DFT results

At the DFT-r2SCAN level, oxygen vacancy with 2 incorporated chlorine atoms near the interface of amorphous HfO₂ on amorphous In₂O₃ (distance from interface 1 into the amorphous In₂O₃: 0.6 Å) (remark: one site in one model; a lower structure may be missing; not checked against measurements) shows a binding energy of 2 Cl relative to free atoms (positive = bound), in charge state +2 before and after of 2.12 eV and a −ΔE for the capture of 2 free Cl atoms, E_F at the VBM of a-In₂O₃ of 2.12 eV.
According to ωB97M-V//PBE0-D3(BJ), the gas-phase reaction Ti(NiPr2)4 → Ti(NHiPr)(NiPr2)3 + propene (remark: not checked against measurements) has a 298 K reaction enthalpy of 12.3 kJ/mol, a Δ_rG (298 K, 1 bar) of -55 kJ/mol, a Δ_rG (500 K, 1 bar) of -100 kJ/mol and a Δ_rG (700 K, 1 bar) of -144 kJ/mol.
According to DFT-PBEsol, Ti on B's site in BN (space group F-43m) (charge +1) (remark: from a small supercell, whose images affect the defect strongly) has a Ti-N bond length (4 nearest N atoms) of 1.81 Å and a spring constant along the Ti–N axis for each of the 4 nearest N atoms of 26.4 eV/Å².
At the harmonic transition-state theory on optB88-vdW//rev-vdW-DF2 level, the decomposition of adsorbed MoCl to Mo and Cl adatoms on Mo(321) precovered with 16.2 × 10¹⁴ Si atoms/cm² (cell cross-section 1.11 nm^2) (remark: the same calculation in rev-vdW-DF2 missed its lab check on clean surfaces' barriers; the surface itself rearranges; the layer rearranges into a higher form than its reference, and a lower one may exist) shows a log10 of the reverse rate constant in s⁻¹ at 300 °C, per site at unit coverages of 9.1.
According to DFT-HSE06, a Si-for-Hf substitution neighboring interstitial N in monoclinic HfO₂ (charge 0, spin 1/2, about C1 symmetry, nucleus: O with 1 N at 1.33 Å and 2 Hf at 2.14 to 2.15 Å, 1.33 Å from the atom with the most spin) (remark: this charge is never the stable one) has a ¹⁷O A-tensor eigenvalue of smallest magnitude of 17.6 MHz, a principal component of A(¹⁷O) with the second-largest magnitude of 19.7 MHz, a principal component of A(¹⁷O) with the largest absolute value of -78.7 MHz and a core correction A_1c to the ¹⁷O Fermi-contact hyperfine coupling of 25.0 MHz.
According to r2SCAN on r2SCAN+rVV10 geometries, 2H-MoS₂ (space group P63/mmc) with Nb replacing 4.17% of the Mo atoms (7.7×10²⁰ cm⁻³) (bulk layered structure, periodically repeated neutral impurities, r2SCAN+rVV10 lattice of the pure host, spin-orbit coupling not included) (remark: the same calculation in HSE06 missed its lab check) has a conductivity effective mass of the undoped host with the same number of holes in the rigid-band model of 0.858 m_e and an unscreened plasmon energy of the undoped host at matched hole density in the rigid-band approximation (RBA) of 1.11 eV.
At the r2SCAN molecular dynamics level, one impact of a neutral 8 eV He atom on bare (100) face of W (incident along the normal, on a line that passes 0.19 Å from W 1.5 Å below the top and 0.21 Å from W 4.7 Å below the top, slab at 0 K, at the moment of the greatest force on the projectile) (remark: one trajectory, not a mean) shows a force acting on the projectile of 19.2 eV/Å, a distance from the impinging particle to its closest tungsten neighbor of 1.34 Å, a signed depth of the projectile from the uppermost host atom (positive downward) of 0.22 Å and a kinetic energy carried by the projectile of 0.55 eV.
According to ωB97M-V/C-PCM//B3LYP-D4, H₃PO₄-induced splitting of Ge(OH)₂F-OGe(OH)₃ (GeO₂ model cluster) at its Ge–O bond under aqueous conditions (microsolvated by 3 extra waters, 1 mol/L etchant, associative route) (remark: this method missed its lab check) has a Gibbs free energy barrier at 25 °C (largest rise from the reactants or any preceding minimum) of 59.2 kJ/mol and a common logarithm of the transition-state theory (TST) rate per bond per second in 1 molar etchant at 25 °C of 2.4.
At the r2SCAN+rVV10 level, the reaction Hf-N + HF → Hf-F + H-N of one molecule with one Hf-N bond in vitreous Hf₂Si₂O₅N₂ (one representative site: d(Hf–N) = 2.22 Å, attacked Hf neighbors 3 O + 4 N, leaving N neighbors 4 Hf, ∠Hf–N–Hf = 94°, 112°, 113° from this bond) (remark: this method missed its lab check on reaction energies; a learned potential made the glass; other bonds change too; the search is unsure in glasses with a metal; the molecule splits at another bond first; the attacked bond doesn't fully break) shows a reaction energy ΔE referenced to the isolated molecule and the bare glass, negative if favorable of -0.77 eV.
According to DFT-r2SCAN, Heusler AgAuZn₂ (remark: not checked against measurements) has a G/A (ballistic) across (001) of 0.884 ×10¹⁵ S/m², a G/A (ballistic) across (110) of 0.864 ×10¹⁵ S/m², a G/A (ballistic) across (111) of 0.896 ×10¹⁵ S/m² and an average Sharvin conductance per unit area over all plane orientations of 0.880 ×10¹⁵ S/m².
At the r2SCAN + Boltzmann transport with a constant mean free path level, L12 TaIr₃ (space group Pm3̄m) (relaxed using the r2SCAN functional) (remark: this method missed its lab check; the bands' parts of the mean Hall coefficient nearly cancel, so unequal scattering could change even its sign) shows a n_H(295 K) from the magnitude of the mean Hall coefficient of 18.4 ×10²² cm⁻³ and a Hall mobility per nanometre of carrier mean free path (T = 295 K) of 0.246 cm²/(V s).
According to B2GP-PLYP-D3(BJ)//ωB97X-D3(BJ), the reaction Fe(CO)(NO)(g) + e⁻ → Fe(NO)(g) + CO⁺(g) + 2e⁻ (remark: not checked against measurements; a ground state's spin is unsure) has a reaction threshold energy from thermochemistry at 0 K of 15.22 eV.